{"formula": "CuI", "case": "nanosheet", "xc": "PBEsol", "E_vac − E_VBM [eV]": 4.80}